Simulation summary

Calculations on monoclinic KTl2ReF8 [P2/m] with r2SCAN meta-GGA yield an E_f of -2.33 eV atom⁻¹.

With r2SCAN meta-GGA, we obtain for rhombohedral Ca2Pd3Au [R-3m] an elastic stiffness constant C11 of 160 GPa, an elastic stiffness constant C12 of 71.2 GPa, an elastic stiffness constant C13 of 71.5 GPa, an elastic stiffness constant C33 of 180 GPa, an elastic stiffness constant C44 of 37.0 GPa and an elastic stiffness constant C14 of 11.3 GPa.

Calculations on orthorhombic SrIrCuAl5 [Imm2] with r2SCAN meta-GGA yield a reflectance at a wavelength of 450 nm of 56 %, a reflectance at a wavelength of 550 nm of 58 %, a reflectance at a wavelength of 633 nm of 61 % and a reflectance at a wavelength of 650 nm of 61 %.

Calculations on monoclinic FeSbS [P21/c] with r2SCAN meta-GGA yield a valence-band separation E_v1 − E_v2 of 0.00 eV.

Calculations on C-type FeP3O9 with r²SCAN+U yield an effective hole mass along a direction 9° from the a axis of 4.3 mₑ, a b-axis hole effective mass of 7.5 mₑ and an effective mass of holes at 9° to the ab-plane normal of 33 mₑ.

With r²SCAN+U+rVV10, we obtain for cubic Rb2PbMnCl6 [Fm-3m] a spacing between the uppermost valence band and the next one of like spin of 0.35 eV.

Calculations on monoclinic Tl5Zr2F13 [C2/m] with r2SCAN meta-GGA yield a V/N of 18.7 Å³ per atom.

With r2SCAN meta-GGA, we obtain for monoclinic Sr3Cu2Ag4 [C2/m] a Cu–Ag nearest-neighbor distance of 2.58 Å and a Sr–Ag nearest-neighbor distance of 3.30 Å.

With r2SCAN meta-GGA, we obtain for monoclinic Hf2TiNi2Pt2As4 [Pm] a hafnium 5d occupation number per atom of 3.1, a Hf 5d-band center vs. E_F (occupied states) of -3.52 eV, a titanium 3d occupation number per atom of 3.0, a Ti 3d-band center vs. E_F (occupied states) of -2.30 eV, a nickel 3d occupation number per atom of 8.9 and a Ni 3d-band center vs. E_F (occupied states) of -2.43 eV.

Calculations on orthorhombic LaPd2Ge [Pnma] with r2SCAN meta-GGA yield a shear modulus of 30.1 GPa, a Young's modulus (Y) of 82.7 GPa, a Poisson's ratio of 0.37, a calculated density of 8.86 g cm⁻³, a B of 107 GPa and a universal anisotropy index (5G_V/G_R + K_V/K_R − 6) of 0.49.

With r2SCAN meta-GGA, we obtain for tetragonal Y2PdGa2 [P4/mbm] a reflectance dip wavelength of 450 nm and a dip reflectivity R_dip of 36 %.

Calculations on Hf2V4Ge3C3 [C2/c] with r2SCAN meta-GGA yield a V–C nearest-neighbor distance of 2.04 Å, a Hf–C nearest-neighbor distance of 2.24 Å and a V–Ge nearest-neighbor distance of 2.66 Å.

Calculations on CeIrAl [Pnma] with r2SCAN meta-GGA yield an E_f of -0.93 eV atom⁻¹.

With r²SCAN+rVV10, we obtain for Cs4GeBr6 [R-3c] a valence-band separation E_v1 − E_v2 of 0.00 eV.

Calculations on orthorhombic Ca2AuP [Amm2] with r2SCAN meta-GGA yield a Ca 3d partial density of states at the Fermi level per eV per Ca atom of 0.11, an Au 5d partial density of states at the Fermi level per eV per Au atom of 0.009 and a P 3p partial density of states at the Fermi level per eV per P atom of 0.11.

With r2SCAN meta-GGA, we obtain for HfZr3C2Sb2 [P3m1] a reflectance at a wavelength of 450 nm of 45 %, a reflectance at a wavelength of 550 nm of 50 %, a reflectance at a wavelength of 633 nm of 58 % and a reflectance at a wavelength of 650 nm of 58 %.

With r2SCAN meta-GGA, we obtain for hexagonal Ti2V3Ru [P63/mmc] a ħω_p (intraband, unscreened) of 2.78 eV, a minimum unscreened ħω_p over polarizations of 2.16 eV, a position of the lowest plasmon resonance of 10.98 eV, a −Re(ε)/Im(ε) at a wavelength of 633 nm of 0.18, an α_s (opaque sample) of 37 % and a visible light transmission (VLT) through a 10 nm film of 18 %.

With r²SCAN+rVV10, we obtain for monoclinic C13H8CuF3N2Se [C2/m] a H–C nearest-neighbor distance of 1.08 Å, a N–C nearest-neighbor distance of 1.33 Å, a C–F nearest-neighbor distance of 1.35 Å, a closest C–C contact distance of 1.36 Å, a C–Se nearest-neighbor distance of 1.95 Å and a N–Cu nearest-neighbor distance of 2.02 Å.

Calculations on orthorhombic ErPt [Pnma] with r2SCAN meta-GGA yield a Fermi-level DOS including spin-orbit effects of 0.52 per eV per atom.

Calculations on tetragonal SrZrNbIr2 [I-4m2] with r2SCAN meta-GGA yield a C_abs/V of a small sphere in water (400–700 nm) of 14 μm²/μm³ and a C_abs/V of a small sphere in water (700–1350 nm) of 7.6 μm²/μm³.

Calculations on tetragonal FePd9Au2 [P4/mmm] with r2SCAN meta-GGA yield an iron electric field gradient (V_zz) of -1.03 ×10²¹ V/m² and an electric field gradient asymmetry η at the iron nucleus of 0.00.

Calculations on cubic CsHgCl3 with r²SCAN+rVV10 yield a Hg 5d partial density of states at the Fermi level per eV per Hg atom of 0.037 and a Cl 3p partial density of states at the Fermi level per eV per Cl atom of 0.049.

Calculations on monoclinic K2In2Te3 [C2/m] with HSE06 hybrid DFT yield a calculated VBM–CBM gap of 1.63 eV.

With r²SCAN+rVV10, we obtain for trigonal Y3BiSb2 [P-3m1] a CIELAB lightness L* of 70, an a* of 0.00, a CIE b* of 1 and a C* value in CIELAB color space of 1.

Calculations on orthorhombic Y3ZnS2 [Immm] with r2SCAN meta-GGA yield a compression modulus of 80 GPa.

Calculations on Sc11Mg9Co4 [Cmmm] with r2SCAN meta-GGA yield a site-resolved magnetic moment (Co) of 1.39 μ_B.

With r2SCAN meta-GGA, we obtain for tetragonal Ca5Cu3 [I4/mcm] an elastic stiffness constant C11 of 53.4 GPa, an elastic stiffness constant C12 of 20.3 GPa, an elastic stiffness constant C13 of 25.5 GPa, an elastic stiffness constant C33 of 45.3 GPa, an elastic stiffness constant C44 of 15.4 GPa and an elastic stiffness constant C66 of 16.4 GPa.

Calculations on tetragonal MgMnSb [P4/nmm] with HSE06 hybrid DFT yield a calculated VBM–CBM gap of 0.00 eV.

Calculations on TiSnSe3 [Pnma] with HSE06 hybrid DFT yield a calculated VBM–CBM gap of 0.60 eV.

With HSE06 hybrid DFT, we obtain for monoclinic Cu5Au6In [P2/m] a calculated VBM–CBM gap of 0.00 eV.

With r2SCAN meta-GGA, we obtain for tetragonal SrScPd [P4/nmm] a scandium 3d occupation number per atom of 1.8, a Sc 3d-band center vs. E_F (occupied states) of -1.95 eV, a palladium 4d occupation number per atom of 9.4 and a Pd 4d-band center vs. E_F (occupied states) of -3.57 eV.

With r2SCAN meta-GGA, we obtain for tetragonal Zr2AgAl2 [P4/mbm] a zirconium electric field gradient (V_zz) of -7.96 ×10²¹ V/m², an electric field gradient asymmetry η at the zirconium nucleus of 0.01, a magnitude of the Zr quadrupole coupling constant of 33.9 MHz, a highest ν_NQR(Zr) of 10.2 MHz, a silver electric field gradient (V_zz) of -2.22 ×10²¹ V/m² and an electric field gradient asymmetry η at the silver nucleus of 0.00.